Computed values

We ran transition-state theory on r2SCAN+rVV10 (no better than guessing on published processes) on the initial uptake of HfCl4 after the inhibitor trichloro(propyl)silane (100 Pa; a layer with a one-molecule gap in each cell wherever it stays) on W(110) (bare) against a-Si3N4 terminated by NH2 at 4.3 per nm² and NH at 4.3 per nm² (precursor at 10 Pa) (remark: this method missed its lab check on sticking probabilities; first steps on ideal surfaces, not a film's selectivity; one patch of a glass that a learned potential made; the slab has a lower form; this approach missed its lab check on selectivity; uptake on W(110) is rough) and found that its log10 of the uptake rate on W(110) over that on Si3N4 (150 °C) is 17.6 and its log10 of the uptake rate on W(110) over that on Si3N4 (250 °C) is 15.4.